DFT results

r2SCAN predicts that Au4In3Sn5 [P-4m2] has a G of 13 GPa and a Young's modulus of 37 GPa.
r2SCAN gives Ru2Si2Y [I4/mmm] a G of 88 GPa and a Young's modulus of 223 GPa.
r2SCAN gives ordered Sr0.5Ca0.5Fe2As2 [Cmmm] a G of 28 GPa and a Young's modulus of 74 GPa.
r2SCAN gives Al4CoLiNb [P4/mmm] (ISPIN = 1) a G of 84 GPa and a Young's modulus of 203 GPa.
r2SCAN gives NdP2Ru2 [I4/mmm] a G of 64 GPa and a Young's modulus of 157 GPa.
r2SCAN predicts that Al3Ni2PdZr3 [P-62m] has a G of 62 GPa and a Young's modulus of 164 GPa.
r2SCAN predicts that FeNiSi [Pnma] has a G of 86 GPa and a Young's modulus of 220 GPa.
PBE predicts that L12 NbRu3 has a G of 128 GPa and a Young's modulus of 333 GPa.
r2SCAN gives LiBF4 [P3121] a G of 6.5 GPa and a Young's modulus of 16 GPa.
r2SCAN gives FeNiAl2 [Fm-3m] a G of 106 GPa and a Young's modulus of 256 GPa.
r2SCAN gives CdHf [Pm-3m] a G of 37 GPa and a Young's modulus of 100 GPa.
r2SCAN gives BaN4P2 [Imm2] a G of 96.9 GPa and a Young's modulus of 236 GPa.
r2SCAN gives α-tin telluride a G of 20.5 GPa and a Young's modulus of 50 GPa. Experiment gives SnTe (Fm-3m) a shear modulus of 19.7 GPa (ultrasonic pulse echo) and a Young's modulus of 51.2 GPa (ultrasonic pulse echo).
r2SCAN gives PbSe2Ta [P-6m2] a G of 24 GPa and a Young's modulus of 64 GPa.
r2SCAN predicts that LiNbO2 [P63/mmc] has a G of 111 GPa and a Young's modulus of 273 GPa.
r2SCAN predicts that CoFe2Ga [F-43m] has a G of 58 GPa and a Young's modulus of 156 GPa.